DFT results

Mo(OH)Cl₄ adsorbed on tetragonal MoSi₂(110) with mixed Mo/Si termination | rev-vdW-DF2 | Mo-O bond length within the adsorbate: 2.05 Å | O-H bond length within the adsorbate: 0.98 Å
adsorbed MoO₂NBr on β-phase Mo₂N(001) with a mixed Mo–N termination | rev-vdW-DF2 | Mo-O bond length within the adsorbate: 1.97 Å
MoOCl₄ adsorbed on the (110) facet of Mo₅Si₃ with Si as the terminating layer | rev-vdW-DF2 | Mo-O bond length within the adsorbate: 2.04 Å
MoO(PhEt) adsorbed on Mo(111), PhEt: ethylbenzene | rev-vdW-DF2 | Mo-O bond length within the adsorbate: 1.98 Å